DFT results

Within EV93, rhombohedral Br6 Li2 Rb1 Sb1 (R-3, #148) is found to have a conduction-band effective mass of 1.01 m₀.
Within PBEsol, tetragonal Al2 Co1 Ta1(110) (P4/mmm, #123) (12.0 Å thick film) is found to have a vacuum work function of 4.49 eV.
Within rVV10, Sb substituting for Te in Mo2ReS5Te (Cm) (1 in 4) is found to have a N(E) within ~0.4 eV of E<sub>F</sub> of 0.291 states/eV per atom.
tetragonal Al1 In1 Sc1 Y1 (P4mm, #99) was studied in HSE06, where its N(E) within ~0.4 eV of E<sub>F</sub> equals 0.446 states/eV per atom.
Within PBEsol, a film, in (001) orientation, of La1 Pd4 Sn6 (≈10-Å-thick layer, indices in the ordered crystal's lattice basis) is found to have an a-axis length of 6.989 Å, an avg. NN distance r<sub>NN</sub> of 2.679 Å and a z<sub>max</sub> − z<sub>min</sub> of the atomic positions of 9.149 Å.
Within r2SCAN+SOC, rhombohedral Ir2 Sc4 Si1(10-11) (R-3m, #166) (15.4 Å thick film) (remark: doubtful: it includes the strain energy of another functional's geometry) is found to have a surface energy σ of 1.74 J/m^2.
tetragonal Al1 O6 Sr2 Zr1 (I4/mmm, #139) was studied in r2SCAN, where its a-axis length equals 5.608 Å and its unit-cell parameter c equals 7.932 Å.
Within PBEsol, In substituting for Zn (9-fold site) in Pt2Zn3Ge2 (P63/mmc) (1 in 18) is found to have a N(E) within ~0.4 eV of E<sub>F</sub> of 0.286 states/eV per atom.
Within SCAN, a neutral vacant lanthanum site in tetragonal Ag6 Al2 La1 (P4/mmm, #123) (36-atom supercell) is found to have a N(E) within ~0.4 eV of E<sub>F</sub> of 0.401 states/eV per atom.
monoclinic Mo5 Nb6 Rh1 (C2/m, #12) was studied in r2SCAN, where its N(E) within ~0.4 eV of E<sub>F</sub> equals 0.566 states/eV per atom.
Within r2SCAN, a neutral copper antisite on the cobalt site in tetragonal Co1 Cu4 Ni3 (P4mm, #99) (32-atom supercell) is found to have a N(E) within ~0.4 eV of E<sub>F</sub> of 0.720 states/eV per atom, a spin polarisation near the Fermi level of -57.10 %, a net μ<sub>spin</sub> per cell of 12.67 Bohr magnetons and a largest atomic spin magnetic moment of 2.073 Bohr magnetons.
Neutral interstitial tantalum in trigonal C3 Nb4 Ta1 V1 (P3m1, #156) (36-atom supercell) was studied in PBEsol, where its N(E) within ~0.4 eV of E<sub>F</sub> equals 0.548 states/eV per atom.
Au substituting for Nb (11-fold site) in Nb5Si3 (I4/mcm) (5% Au) was studied in PBEsol, where its N(E) within ~0.4 eV of E<sub>F</sub> equals 0.429 states/eV per atom.
Within r2SCAN, monoclinic Ag2 Cu1 In4(001) (C2/m, #12) (10.5 Å thick film) is found to have an avg. NN distance r<sub>NN</sub> of 2.678 Å, a slab thickness d between the centres of the outermost atoms of 8.680 Å and a separation of the closest pair of atoms of 2.662 Å.
Ga substituting for Zn in Rh2NiZn4 (I4/mmm) (1 in 16) was studied in PET-MAD-S 1.6 (machine-learned potential), where its ΔE<sub>sub</sub> equals -0.54 eV.
Within r2SCAN, a neutral Zr vacancy (site 1 of 2) in Zr3MoRu2Si3 (Cm) (27-atom cell) is found to have a N(E) within ~0.4 eV of E<sub>F</sub> of 0.519 states/eV per atom.
Within PBEsol, cubic Cr1 Ir1 Si1 V1 (F-43m, #216) is found to have a N(E) within ~0.2 eV of E<sub>F</sub> of 0.459 states/eV per atom and a mean Fermi speed of 2.510 10⁵ m/s.
Within HSE06, a neutral Pb-on-Te antisite (site 1 of 7) in Pb4Sn4SeTe7 (Cm) (48-atom cell) (remark: doubtful: the cells may differ in a second way, such as a distortion that only some of them made, so their differences needn't come from the stated change) is found to have a theoretical widest band gap in the vicinity of the Fermi level of 0.328 eV and a theoretical highest occupied to lowest unoccupied eigenvalue gap of 0.031 eV.
Within PET-OMat-S (machine-learned potential), tetragonal Bi1 In2 Ti5 (I4/mmm, #139) is found to have a mean atomic volume of 19.1 Å3/atom.
Within HSE06, trigonal Ca2 Mg1 O3(11-20) (P-3m1, #164) (9.7 Å thick film) is found to have a theoretical E<sub>g</sub> of 3.55 eV.
Within r2SCAN, trigonal Au2 Ni1 Sc3 (P-3m1, #164) is found to have a formation enthalpy of -0.72 eV per atom.
Within r2SCAN+SOC, Ti5Ru4Rh (P4/mmm) is found to have a N(E) within ~0.2 eV of E<sub>F</sub> of 0.395 states/eV per atom.
Iodine incorporated on the selenium sublattice (5-fold site) in triclinic Pd3 Se4 (P-1, #2) (1 in every 20 substituted) was studied in PBEsol, where its N(E) within ~0.4 eV of E<sub>F</sub> equals 0.498 states/eV per atom.
Nitrogen incorporated on the sulfur sublattice (next to 3 Ta) in trigonal S2 Se4 Sn2 Ta1 (P3m1, #156) (1 in every 8 substituted) was studied in r2SCAN+D3(BJ), where its ΔE<sub>sub</sub> equals 0.69 eV.
Within PET-OMat-S (machine-learned potential), antimony incorporated on the phosphorus sublattice (4-fold site) in orthorhombic Mo1 P2 (Cmc2<sub>1</sub>, #36) (1 in every 24 substituted) is found to have a ΔE<sub>sub</sub> of 1.52 eV.
Within LDA, the (110) surface of SrLaCoH6 (F-43m) (10.3 Å film) (remark: doubtful) is found to have a vacuum work function of 2.98 eV.
Within rev-vdW-DF2, a neutral vacant palladium site (site 2 of 2) in rhombohedral Pd4 Pt1 Se8 (R-3m, #166) (52-atom supercell, elemental reference states) (remark: doubtful: it includes the strain energy of another functional's geometry) is found to have an E<sub>form</sub> of 2.18 eV.
Within LDA, a neutral zirconium antisite on the antimony site in tetragonal Pd9 Sb2 Zr1 (P4/mmm, #123) (24-atom supercell) is found to have a N(E) within ~0.4 eV of E<sub>F</sub> of 0.394 states/eV per atom.
Within HISS, monoclinic O4 Ti1 V1(010) (P2<sub>1</sub>/m, #11) (3.7 Å thick film) is found to have a largest atomic spin magnetic moment of 0.794 Bohr magnetons.
Within optB88-vdW, monoclinic ordered ZnS<sub>0.75</sub>Te<sub>0.125</sub>Se<sub>0.125</sub> (Pm, #6) (remark: doubtful: it includes the strain energy of another functional's geometry) is found to have a formation enthalpy of -0.82 eV per atom.
Within r2SCAN, orthorhombic Cu1 Ti5(100) (Cmmm, #65) (8.0 Å thick film) is found to have a vacuum work function of 3.86 eV.
Within r2SCAN, trigonal La2 Pd6 Sn1(10-11) (P-3m1, #164) (7.7 Å thick film) is found to have a vacuum work function of 2.85 eV.